Computed values

* m-hafnia, tin dopant on a hafnium site complexed with a vacancy on the oxygen sublattice, charge -1, spin 1/2, on the O site with 3 Hf at a mean 2.08 Å, about C1 symmetry, nucleus: Sn with 3 O at 2.12 to 2.44 Å, part of the defect and with the most spin: r2SCAN on HSE06 geometries (remark: the isotropic part lacks core polarization) Fermi contact term of the ¹¹⁹Sn hyperfine interaction -9566 MHz, A_dip(¹¹⁹Sn) (A∥ = A_iso + 2A_dip) -304 MHz
* gas-phase reaction Zr(NH2)3(NMe2) → Zr(NH2)2(NMe2) + NH2: ωB97M(2)//PBE0-D3(BJ) (remark: not checked against measurements) ΔH_diss(298 K) of the bond 414.5 kJ/mol
* diamond cubic silicon, yttrium substitutional, net spin 0 μB at charge +1 and 1 μB at charge 0: HISS (remark: one vibration describes it poorly; such values missed their lab check) accepting-mode phonon energy ħΩ for charge state +1, along the +1/0 configuration coordinate 10 meV, Huang–Rhys factor in charge state 0, starting from the geometry of charge state +1 19, accepting-mode phonon energy ħΩ for charge state 0, along the +1/0 configuration coordinate 9 meV, emission FWHM at 0 K for electron capture in charge state +1 0.03 eV
* C at the Σ9 symmetric tilt GB in fcc Cu with boundary plane (114) and tilt axis [1-10], interstitial, 0.92 solute atoms per nm²: r2SCAN + Landauer transport (remark: this method missed its lab check on pure metals' clean boundaries; a lower structure may exist; may not be converged) change in specific resistance relative to the clean grain boundary 0.111 fΩ m², RA product 0.229 fΩ m², mean probability of electron backscattering at the interface 20.6 %, G/A (Landauer) 0.8987 ×10¹⁵ S/m²
* α-cristobalite SiO2(101) with 4.9 single silanols per nm², band of the Hf-O stretch of OH bonded to Hf (one mode per cell) at the reacting site after the step Hf-O-H* + SiH3(NiPr2) → Hf-O-SiH3* + HNiPr2 (earlier: HfCl4 binds at O-H and loses Cl as HCl, then H2O replaces the grafted group's Cl with OH, releasing HCl (three times)), 1.6 nm² cell: r2SCAN+rVV10 (remark: such values missed their lab check in r2SCAN+rVV10; the product may have lower forms; less sure, as it couples to atoms that were held) harmonic vibrational frequency 555 cm⁻¹, harmonic wavenumber with deuterium substituted for hydrogen 536 cm⁻¹
* (3-aminopropyl)triethoxysilane adsorbed on β-Si3N4(0001) with 6.0 F and 6.0 NH per nm², coverage 0.67 per nm², intact: r2SCAN+rVV10 shortest hydrogen bond donated by surface N-H groups, H···N distance 2.32 Å, largest Si-O bond length change upon adsorption 0.012 Å
* Al in place of Hf paired with a vacancy of O at the 180° domain wall on (100) in polar orthorhombic (Pca21) HfO2, with the tetragonal pattern reversed and the polar layers in register, charge +1, defect at (0, 0, 0) and (-0.25, -0.25, 0.25) of the non-polar parent's cell, 3-fold O site, one defect per 51 Å² of wall: HSE06 on r2SCAN+rVV10 geometries (remark: not checked against measurements; the wall slides freely from some places; uncorrected for its images' field, which can attract the wall) defect–wall interaction energy, with attraction counted as positive 0.685 eV
* Br-covered Au(100) at a coverage of 8.9 Br atoms/nm², starting from the clean surface, reaction HBr(g) → Br(surface) + 1/2 H2(g), 1.34 nm² cell: rev-vdW-DF2//r2SCAN+rVV10 (remark: r2SCAN+rVV10 missed its lab check; a rebuilt layer, which a real surface needn't reach) mean reaction energy between zero coverage and this coverage -0.48 eV